Calculated properties

Task: estimate the r2SCAN+rVV10 result for hexagonal AlB2 (space group P6/mmm).
Answer: average surface energy γ_avg of the Wulff particle 1.71 J/m^2, proportion of the equilibrium particle surface occupied by the dominant facet type 45 %, flatness of the crystal's equilibrium form 1.46, particle elongation (Gibbs–Wulff construction) 1, sphericity of the equilibrium crystal shape 0.93 and ΔEf (5 nm particle) 0.063 eV per atom

Task: estimate the r2SCAN meta-GGA result for orthorhombic KO4RbTe (space group Ama2).
Answer: calculated band gap Eg 3.51 eV

Q: What does r2SCAN meta-GGA give for tetragonal CuH2Pt2 (space group I4/mmm)?
A: The ρ_calc is 15.41 g/cm^3, the energy relative to the most stable decomposition products is 145 meV/atom, the cohesive energy per atom is 3.93 eV per atom and the DOS(EF) is 0.17 per eV per atom.

Q: What does r2SCAN meta-GGA give for a tetragonal Ga2NiRu(211) slab (space group P4/mmm) (ISPIN = 1)?
A: The surface formation energy is 1.70 J/m^2.

Q: What does r2SCAN meta-GGA give for Ti4CN3 (space group R-3m)?
A: The bulk elastic modulus is 288 GPa.

Q: What does r2SCAN+rVV10, Reuss's bound at 300 K give for rock-salt YBi (space group Fm-3m)?
A: The BR (300 K, r2SCAN) is 58.1 GPa.

Task: estimate the r2SCAN meta-GGA result for tetragonal Ba2NbO4 (space group I4/mmm).
Answer: bulk elastic modulus 122 GPa

Q: What does r2SCAN meta-GGA give for orthorhombic CaO6V3 (space group Immm)?
A: The formation energy per atom is -2.74 eV per atom.

Q: What does r2SCAN meta-GGA give for an orthorhombic SiW2(131) slab (space group Fddd)?
A: The surface formation energy is 2.89 J/m^2.

Q: What does r2SCAN meta-GGA give for an orthorhombic O3PbZr(122) slab (space group Amm2)?
A: The surface formation energy is 1.09 J/m^2.

Q: What does r2SCAN+rVV10 give for NbS (space group P-6m2) (remark: with most of the surface rearranged)?
A: The average surface energy γ_avg of the Wulff particle is 1.40 J/m^2, the proportion of the equilibrium particle surface occupied by the dominant facet type is 54 %, the flatness of the crystal's equilibrium form is 1, the particle elongation (Gibbs–Wulff construction) is 1.03, the sphericity of the equilibrium crystal shape is 0.97 and the ΔEf (5 nm particle) is -0.946 eV per atom.

Q: What does r2SCAN meta-GGA give for In12Ta(PF6)11F6 (space group P-3m1)?
A: The net magnetization is 0.00 μ_B/atom.